DFT results

- hexagonal Re (P6_3/mmc, hexagonal), in tension along [0001], other stresses relaxed: r2SCAN meta-GGA (remark: in r2SCAN the structure is unstable, or nearly so, even before it's strained) interatomic distance for the most elongated Re–Re neighbor pair under 12.5% tensile strain 2.953 angstrom, interatomic distance for the most elongated Re–Re neighbor pair under 15% tensile strain 2.998 angstrom, interatomic distance for the most elongated Re–Re neighbor pair under 17.5% tensile strain 3.043 angstrom, interatomic distance for the most elongated Re–Re neighbor pair under 20% tensile strain 3.089 angstrom, interatomic distance for the most elongated Re–Re neighbor pair under 22.5% tensile strain 3.135 angstrom, interatomic distance for the most elongated Re–Re neighbor pair under 25% tensile strain 3.181 angstrom